r2SCAN+U gives ZnFeBTe4O12 in I2_12_12_1 a magnetic moment of 0.00 Bohr magnetons per atom.